Computed values

r²SCAN+SOC run on Sr4AsSe2I in P2/m finished: spin splitting ΔEVB = 0.00 meV, VB spin-splitting coefficient α = 0.00 eV Å, spin-splitting energy ΔE (CB) = 0.00 meV, SOC-induced spin-splitting parameter α (conduction band) = 0.00 eV Å
r2SCAN meta-GGA run on hafnium rhodium phosphide HfRh2P2 in P-3m1 finished: elastic stiffness C11 = 284 GPa, elastic stiffness C12 = 161 GPa, elastic stiffness C13 = 141 GPa, elastic stiffness C33 = 280 GPa, elastic stiffness C44 = 93.0 GPa, elastic stiffness C14 = -2.7 GPa
HSE06 hybrid DFT run on Na3InCr2Se6 in C2/m finished: calculated band gap = 1.8 eV
HSE06 hybrid DFT run on BaGeV2O8 in C2/m finished: calculated band gap = 4.7 eV
r2SCAN meta-GGA run on Sc3Pt4Zn intermetallic in P4/mmm finished: elastic shear modulus = 53.1 GPa, E-modulus = 143 GPa, negative ratio of transverse to axial strain = 0.35, ρ = 12.1 g/cm3, inverse volume compressibility = 159 GPa, Ranganathan–Ostoja-Starzewski anisotropy index = 0.78
r²SCAN+rVV10 run on Rb2ZnP2Se6 in P-1 finished: average QTAIM atomic volume of Rb = 29.0 Å3, average QTAIM atomic volume of Zn = 14.2 Å3, average QTAIM atomic volume of P = 14.7 Å3, average QTAIM atomic volume of Se = 35.3 Å3
HSE06 hybrid DFT run on Ca2CeThP4 in P2/m finished: calculated direct band gap = 0.98 eV, calculated band gap including spin-orbit coupling = 0.94 eV, calculated minimum direct band gap with spin-orbit coupling = 0.95 eV
r2SCAN meta-GGA run on Sm3Rh intermetallic in Pnma finished: elastic stiffness C11 = 90.4 GPa, elastic stiffness C12 = 36.3 GPa, elastic stiffness C13 = 39.9 GPa, elastic stiffness C22 = 68.6 GPa, elastic stiffness C23 = 36.1 GPa, elastic stiffness C33 = 71.4 GPa
r2SCAN meta-GGA run on Ni3RhPt2 intermetallic in P4/mmm finished: Fermi-level density of states g(EF) in the presence of SOC = 0.97 per eV per atom, E_coh with spin-orbit coupling = 4.94 eV/atom
r2SCAN meta-GGA run on Mn3GaC in Pm-3m finished: bulk modulus K = 115 GPa
HSE06 hybrid DFT run on barium manganese hafnium oxide Ba3MnHf2O9 in P-3m1 finished: calculated direct band gap = 3.59 eV, calculated band gap including spin-orbit coupling = 3.55 eV
r2SCAN meta-GGA run on copper gold antimonide CuAuSb4 in P21/c, 121Sb Mössbauer spectroscopy finished: average Mössbauer isomer shift (IS) referenced to InSb = -2.03 mm/s